DFT results

Calculations on a SmPt3Ge(2 0 1) slab (P4/nmm, No. 129) with RPBE yield a DFT-RPBE adsorption energy E$_{ad}$ of molecularly adsorbed CO$_{2}$ of -0.18 eV.

With RPBE, we obtain for a (11$\bar{2}$0) slab of Chevrel-phase TmMo$_{6}$S$_{8}$ a DFT-RPBE adsorption energy E$_{ad}$ of molecularly adsorbed CO$_{2}$ of -0.09 eV.

Calculations on the (0001) surface of Ac2Pd6Si (P-3m1) with RPBE yield a DFT-RPBE adsorption energy E$_{ad}$ of molecularly adsorbed CO$_{2}$ of -0.31 eV.

With RPBE, we obtain for a (001) slab of orthorhombic YPt$_{2}$Cu$_{6}$Au$_{4}$ (Immm) a DFT-RPBE adsorption energy E$_{ad}$ of molecularly adsorbed CO$_{2}$ of -0.69 eV.